{"compound": "LiSn", "space_group": "#10", "method": "DFT-r2SCAN", "theoretical density [g/cm3]": 5.07, "energy above the convex hull of competing phases [meV atom⁻¹]": -20, "cohesive energy (E_coh) [eV/atom]": 2.75, "DOS at the Fermi level [per eV per atom]": 0.26}
{"compound": "Na2ZnTiO4", "space_group": "#7", "method": "DFT-r2SCAN", "theoretical density [g/cm3]": 3.38, "cohesive energy (E_coh) [eV/atom]": 4.85}
{"compound": "Li4Mn5O12", "space_group": "#5", "method": "r2SCAN+U", "theoretical density [g/cm3]": 4.20}
{"compound": "CaGeB3", "space_group": "#65", "method": "DFT-PBE", "theoretical density [g/cm3]": 3.57, "energy above the convex hull of competing phases [meV atom⁻¹]": 87, "cohesive energy (E_coh) [eV/atom]": 5.22, "DOS at the Fermi level [per eV per atom]": 0.14}
{"compound": "LaPt2", "space_group": "#65", "method": "DFT-PBE", "theoretical density [g/cm3]": 12.60, "energy above the convex hull of competing phases [meV atom⁻¹]": 82, "cohesive energy (E_coh) [eV/atom]": 6.09, "DOS at the Fermi level [per eV per atom]": 0.74}
{"compound": "KPdH2", "space_group": "P4/mmm", "method": "DFT-r2SCAN", "theoretical density [g/cm3]": 4.34, "energy above the convex hull of competing phases [meV atom⁻¹]": 39, "cohesive energy (E_coh) [eV/atom]": 2.68, "DOS at the Fermi level [per eV per atom]": 0.11}
{"compound": "Sr2CoTcO6", "space_group": "P-1", "method": "r2SCAN+U", "theoretical density [g/cm3]": 5.83}
{"compound": "ordered Cs0.5Na0.5Cl", "space_group": "#166", "method": "DFT-PBE", "theoretical density [g/cm3]": 2.89, "energy above the convex hull of competing phases [meV atom⁻¹]": 62, "cohesive energy (E_coh) [eV/atom]": 3.03}